Calculated properties

With r2SCAN, we obtain for an O atom (bonded to 3 In; 3.44 Å from the defect) at interstitial H (charge -1; as a hydroxyl; nearest metals Ga at 2.4 Å, In at 2.8 Å, In at 2.8 Å, Ga at 2.9 Å and Zn at 2.9 Å) in amorphous InGaZnO4 of low density (5.53 g/cm³) (remark: not checked against measurements; a learned potential made the glass; it may ionize in a larger cell; metals trap two of the electrons, and in HSE06 such forms are almost never as stable as charge +1; includes a lasting rearrangement of the glass; without the cell's charged background, about 0.2 eV higher per unit of positive charge; with the core hole its sign may differ) an O 1s BE shift (initial state only) vs. mean O BE of the defect-free film of -0.36 eV and an initial-state ΔBE(O 1s) vs. the same atom without the defect of 0.28 eV.